When the Ti₂Al (101̄0) surface (space group P6₃/mmc, No. 194) (11.7 Å film) is calculated with r²SCAN, the average DOS within approximately ±0.2 eV of the Fermi level is 1.311 states/eV per atom.

When the LaYPt₂ (010) surface (space group Amm2, No. 38) (5.7 Å film) is calculated with HSE06, the E_vac − EF is 3.3 eV.

We ran r²SCAN on neutral W_Mo in W₅Mo₂ (space group R3̄m, No. 166) (28-atom cell, W-rich) and found that its formation energy is 0.0 eV.

We ran LDA on neutral V_U in UGeTe (space group I4/mmm, No. 139) (30-atom cell, from the pure elements) (remark: doubtful: it includes the strain energy of another functional's geometry) and found that its formation energy is 1.9 eV.

We ran HSE06 on neutral V_Hf (next to 4 Hf and 12 Zn) in ScHf₃Zn₈ (space group P3m1, No. 156) (36-atom cell, from the pure elements) (remark: doubtful: it includes the strain energy of another functional's geometry) and found that its formation energy is 1.7 eV.

We ran PBEsol on a neutral Al-on-Ag antisite (next to 5 Ag and 7 Al) in Ag3Al5 (space group P2/m) (32-atom cell) and found that its average DOS within approximately ±0.4 eV of the Fermi level is 0.311 states/eV per atom.

When the Mn₂FeB₂ (101) surface (space group P4/mbm, No. 127) (5.1 Å film) is calculated with PBEsol+SOC, the surface energy γ is 3.5 J/m².

When neutral Zr_In (site 1 of 2) in Zr₃In (space group P6₃/mmc, No. 194) (32-atom cell, Zr-rich) is calculated with r²SCAN, the formation energy is 0.4 eV.